| crystal | system | theory | remark | result |
|---|---|---|---|---|
| polar orthorhombic (Pca21) Hf0.5Zr0.5O2 with Mn on 3.12% of the cation sites and compensating vacancies on 1.56% of the O sites | stress-free, one quasi-random Zr16Hf15MnO63 cell, uniform polarization reversal with the polar and spacer layers swapping roles | HSE06 on r²SCAN+rVV10 geometries | another path to the same state is lower | computed band gap (at the transition state) 3.5 eV |
| the aqueous equilibrium [Ga(C2O4)(H2O)4]⁺ + C2O4²⁻ ⇌ [Ga(C2O4)2(H2O)2]⁻ + 2 H2O | ligand, in any protonation state: oxalate | DLPNO-CCSD(T)/CBS//B3LYP-D4 plus ωB97M-V/SMD solvation with no outer waters | the same calculation in ωB97M-V/SMD missed its lab check; the method's mean absolute error on like measurements is 9.5 log units | log10 of the binding constant at 25 °C 21.7 |